Calculated properties

Compound & Space group & Case & Method & Remark & Result \\
\hline
gaseous Si(CF3) & - & name: (trifluoromethyl)silicon & ωB97M-V//ωB97X-D3(BJ) & - & adiabatic EA 1.76 eV \\
the reaction N2H4* → NH2NH* + H* on Rh(111) precovered with 4.0 Cl per nm² & - & 1.01 nm² cell & rev-vdW-DF2 & - & transition-state N–H bond length for the bond being broken 1.54 angstrom; magnitude of the TS imaginary frequency with the slab atoms held fixed 955 cm^-1; q_Bader(ads) at the TS 0.05 e; ZPE correction to the forward barrier -0.25 eV \\
amorphous Si₂N₂O surface (NH₂: 1.7 nm⁻², OH: 3.4 nm⁻², NH: 3.4 nm⁻²) with adsorbed CF₃COOH & - & coverage 0.85 per nm², reacted: 1 of its O on 1 Si, 1 of its C on 1 N, inserted into a surface bond, and in the surface 1 Si-N bond opened & r2SCAN+rVV10 & not checked against measurements; one small patch, and a learned potential made the glass; the surface is metastable, as it has a lower form; other products may be lower & energy change on reactive adsorption of the gas-phase molecule (negative if exothermic) -1.39 eV \\
the aqueous conversion of [TaO(NH3)(OH)3(H2O)] (distorted octahedral, singlet) to [TaO(NH3)(OH)3] (trigonal bipyramidal, singlet) & - & balanced by liquid water & LC-ωPBE-D3(BJ)/SMD//B3LYP-D4 with no outer waters & not checked against measurements & ΔG° at 25 °C 2.7 kJ mol⁻¹ \\
the reaction SiCl2SiCl3* → SiCl3* + SiCl2* on Si-terminated C54-TiSi2(111) & - & - & harmonic transition-state theory on rev-vdW-DF2 & this method missed its lab check on barriers & log10 of the forward rate coefficient in s⁻¹ at 200 °C 7.1; log10 of the forward rate coefficient in s⁻¹ at 300 °C 8.1; log10 of the forward rate coefficient in s⁻¹ at 400 °C 8.8; log10 of the site-normalized backward rate constant in s⁻¹ at unit coverages, 300 °C 5.4 \\
the gas-phase ligand exchange Al(CH3)2Cl + Al(C2H5)3 → Al(C2H5)(CH3)2 + Al(C2H5)2Cl & - & - & ωB97X-D3(BJ) & - & internuclear separation of the reacting Al–Cl bond in the first reactant 2.11 angstrom; Mayer's bond order for the reacting aluminum-chlorine bond in the first-listed reactant 1.14; Al Hirshfeld charge (first reactant) 0.58 e; length of the reacting Al–C bond in the second reactant 1.96 angstrom; Al-C Mayer BO (reacting bond, reactant 2) 1.03; Hirshfeld charge on Al in the second reactant 0.57 e \\
amorphous mixed oxide of indium, gallium and zinc in the atomic proportions 5:1:3 & - & O atom (neighbours In at 2.11 Å (which has 6 O), In at 2.21 Å (6 O), In at 2.37 Å (6 O), In at 2.38 Å (5 O)), defect-free, quenched sample 2, 1 eV broadening, energy scale calibrated to ZnO's measured peak & r2SCAN with a full core hole & such values missed their lab check; a learned potential made the glass & O K-edge absorption onset at a cross section of 0.25 Mb 531.27 eV; intensity-weighted mean energy of the O K-edge absorption (528–548 eV) 537.61 eV; oxygen K-edge absorption peak energy (1st of 2 peaks) 532.8 eV; position of the 2nd of 2 oxygen K-edge absorption peaks 537.6 eV \\
hexagonal Ti (titanium) & P6₃/mmc, no. 194 & H atoms randomly occupying interstitial sites, 12.0 per 100 lattice sites & LDA on PBEsol geometries & - & g(EF), electronic density of states per atom at the Fermi level 1.2 states/(eV atom) \\